We ran r2SCAN on monoclinic Au6Pd2Nb [C2/m] and found that its principal EFG component V_zz at the Nb site is -3.27 ×10²¹ V/m², its η of the EFG at Nb is 0.36, its absolute value of eQV_zz/h at the niobium nucleus is 25.3 MHz, its highest pure quadrupole resonance frequency of niobium is 4.17 MHz, its principal EFG component V_zz at the Pd site is -4.68 ×10²¹ V/m² and its η of the EFG at Pd is 0.55.

When tetragonal GaRh2LaAs [P4/nmm] is calculated with r2SCAN, the mean atomic volume is 19 Å³/atom.